We ran transition-state theory on r2SCAN+rVV10 on the reaction OH* + HexSH → C6H13S* + H2O (HexSH = hexanethiol) on amorphous SiO₂ with 4.1 OH/nm² (1.45 nm² cell, gas at 10 Pa) (remark: this method missed its lab check on sticking probabilities; one patch of a glass that a learned potential made; the slab has a lower form) and found that its Arrhenius activation energy of the reaction from the adsorbed state (250 °C) is 1.60 eV, its log10 of the prefactor of the reaction from the adsorbed state in s⁻¹ (250 °C) is 12.3, its log10 of the rate constant of the reaction from the adsorbed state in s⁻¹ (250 °C) is -3.0, its log10 of the reverse rate constant in s⁻¹ (250 °C) is 5.5 and its log10 of the reaction probability per collision (250 °C) is -12.0.